DFT results

With r²SCAN, we obtain for Na2Mg2Zr6In2N3 [P-3m1] a ΔE_f of -0.90 eV/atom.
With r2SCAN+rVV10, we obtain for ScInSe2 [P63/mmc] a ΔE_f of -1.37 eV/atom.
Calculations on W2CrZn3Al6 [P21/m] with r2SCAN+rVV10 yield a ΔE_f of -0.11 eV/atom.
With r²SCAN, we obtain for Al9Si8Te8 [R-3m] a ΔE_f of -0.20 eV/atom.
With LAK, we obtain for Be22Al3Si24P47 [P2] a ΔE_f of -0.41 eV/atom.
With r²SCAN, we obtain for (NH4)2NaAgZn4F12 [Pm] a ΔE_f of -1.81 eV/atom.
Calculations on NaPdP2 [C2/c] with r²SCAN yield a ΔE_f of -0.52 eV/atom.
With r²SCAN, we obtain for Zr2N2Po [C2/c] a ΔE_f of -1.54 eV/atom.